[r2SCAN on HSE06 geometries] diamond cubic Si (space group Fd-3m), Au on Si's site next to Sb on Si's site, charge +1, spin 1/2, about Cs symmetry, nucleus: Au with 3 Si at 2.41 to 2.42 Å and 1 Sb at 2.61 Å, part of the defect, 2.42 Å from the atom with the most spin (remark: the ground state is unsure): Voronoi atomic spin population ρ = 0.161 electrons
[a mean-field microkinetic model on r2SCAN+rVV10//rev-vdW-DF2 (worse than guessing on published processes)] thermal atomic layer deposition of HfN from HfCl4 followed by (CH3)3CNH2 on the mixed Hf/N-terminated HfN(100) surface, doses: 10 Pa for 2 s then 100 Pa for 10 s, with 5 s purges (remark: this model missed its lab check; the model lacks some of a nitride's states, so a lack of growth may be false; no growth of HfN; that may be false, as this functional puts deposition too far uphill): net Hf gain per ALD cycle at a substrate temperature of 100 °C = 0.00 atoms/nm², net N gain per ALD cycle at a substrate temperature of 100 °C = 0.00 atoms/nm², net Hf gain per ALD cycle at a substrate temperature of 200 °C = 0.00 atoms/nm², net N gain per ALD cycle at a substrate temperature of 200 °C = 0.00 atoms/nm², net Hf gain per ALD cycle at a substrate temperature of 300 °C = 0.00 atoms/nm², net N gain per ALD cycle at a substrate temperature of 300 °C = 0.00 atoms/nm²
[RPBE ΔSCF on r2SCAN+rVV10 geometries] bare Ta(110), surface Ta atom (bonded to 10 Ta, and to W and Cl of the adsorbate; 0.1 Å below the adsorbate-free surface's top heavy atom) beside the adsorbed product of the step WCl4* → WCl3* + Cl* (earlier: WCl5 dissociates at its bond to Cl), coverage 0.81 per nm² (remark: its lab check passed, but had no case like this; the product may have lower forms): BE(Ta 4f7/2) relative to the Fermi edge with single-line experimental calibration = 21.72 eV, ΔBE(Ta 4f7/2) vs. the substrate peak = 0.16 eV
[PBEsol at r2SCAN's lattice] AlN, nearest-neighbor Ge(Al)–Si(Al) pair, charge -2, Cs symmetry: smallest bond length r(Si–N) at the defect centre (72-site cell, one-point Brillouin-zone sampling) = 1.671 Å
[PBE0-D3(BJ)] gas-phase reaction SiF4(thf) → SiF4 + THF, thf: tetrahydrofuran (remark: not checked against measurements): BDE at 298 K = 21.3 kJ mol⁻¹
[RPBE on r2SCAN geometries] interstitial V in amorphous Ta39Al14N47, relaxed from the largest voids, mean over sites (remark: not checked against measurements; a learned potential made the glass): solution energy referenced to bulk V = 1.09 eV
[r²SCAN] Ni2Si (space group Pnma, no. 62), osmium interstitial migration, axes b < a < c: q_Bader(Os) at the transition state = -1.23 e, Os magnetic moment at the saddle point = 0 Bohr magnetons, relaxation volume at the saddle point = 26.2 Å3, shortest Os–Si separation in the transition-state geometry = 2.21 Å, shortest Os–Ni separation in the transition-state geometry = 2.26 Å
[GGA-PBEsol] α-In2Se3-type monolayer of Ga2S2Se (S-Ga-Se-Ga-S from the bottom), in a form that is polar, but stacked as AbBaC, on the polar form's lattice (remark: not checked against measurements): ΔE relative to the polar phase = 2.63 meV per 5-atom cell